Simulation summary

compound; symmetry; functional; remark; average Fermi velocity [10⁵ m/s]
BiY; Pm-3m; DFT-LDA; doubtful; 3.443